First-principles data

According to CCSD(T) with measured sublimation enthalpies, the net reaction Rh(CH2CHCH2)(CO)2(g) + 4O2(g) = Rh(s) + 5CO2(g) + (5/2)H2(g) has a reaction enthalpy at 298 K of -18.14 eV.
According to ωB97M-V with measured sublimation enthalpies, the reaction Ru(PhEt)(chd)(g) + 28 H2O(g) → Ru(s) + 14 CO2(g) + 37 H2(g) (PhEt: ethylbenzene, chd: 1,3-cyclohexadiene) (remark: this method missed its lab check) has a reaction enthalpy at 298 K of 11.47 eV.
According to ωB97M(2) with measured sublimation enthalpies and rev-vdW-DF2's formation energy of the solid, the reaction Cu(acac)2(g) + 4 [AlH(CH3)2]2(g) → CuAl2(s) + 2 Al(acac)(CH3)2(g) + 4 Al(CH3)3(g) + 4 H2(g) (acac: acetylacetonate) (remark: the same calculation in ωB97M-V missed its lab check) has a reaction enthalpy at 298 K of -3.14 eV.
At the ωB97M(2) with measured sublimation enthalpies level, the reaction Mo(PhMe)2(g) + chd(g) → Mo(s) + cyclo[CH2CH2CH2CH2CHCH](g) + 7/3 C6H6(g) (chd: 1,3-cyclohexadiene) (remark: the same calculation in ωB97M-V missed its lab check) shows a reaction enthalpy at 298 K of -1.36 eV.
According to ωB97M(2) with measured sublimation enthalpies and rev-vdW-DF2's formation energy of the solid, the reaction MoI4(g) + 8 SiH3Cl(g) → MoSi2(s) + 4 SiCl2(g) + 2 SiI2(g) + 12 H2(g) (remark: the same calculation in ωB97M-V missed its lab check) has a reaction enthalpy at 298 K of 4.70 eV.